DFT results

r2SCAN+rVV10 predicts that Cl7CoKTa [P42/mmc, tetragonal] has a mean atomic volume of 24 Å³ per atom.